Calculated properties

| crystal | space group | theory | theoretical SOC-corrected minimum direct gap [eV] |
|---|---|---|---|
| LiICl6 | #12 | r2SCAN+rVV10 | 2.29 |